Simulation summary

Compound & Space group & System & Functional & Result \\
\hline
wurtzite gallium mononitride & - & Fe on the Ga site complexed with a N self-interstitial ($\mathrm{Fe_{Ga}}$–$\mathrm{N_{i}}$), charge 0, spin 2, about Cs symmetry, nucleus: N with 1 N at 1.31 Å, 1 Fe at 1.77 Å and 1 Ga at 1.86 Å, part of the defect, 1.77 Å from the atom with the most spin & HSE06 & isotropic ¹⁴N hyperfine coupling a 3.25 MHz; axial ¹⁴N hyperfine coupling b (A∥ = a + 2b) 4.77 MHz; quadrupole coupling eQVzz/h of ¹⁴N -4.01 MHz; field-gradient asymmetry η 0.33; net spin on the atom (in its Voronoi cell) 0.145 electrons; net s spin on the atom (in its PAW sphere) 0.005 electrons \\
wurtzite AlN & P63mc & S on N's site next to Si on Al's site, charge +1, spin 1/2, about Cs symmetry, nucleus: N with 1 Si at 1.78 Å and 3 Al at 1.93 Å, 1.78 Å from the atom with the most spin & PBEsol on HSE06 geometries & isotropic ¹⁴N hyperfine coupling a 28.4 MHz; axial ¹⁴N hyperfine coupling b (A∥ = a + 2b) 1.72 MHz; quadrupole coupling eQVzz/h of ¹⁴N 1.00 MHz; net spin on the atom (in its Voronoi cell) 0.048 electrons \\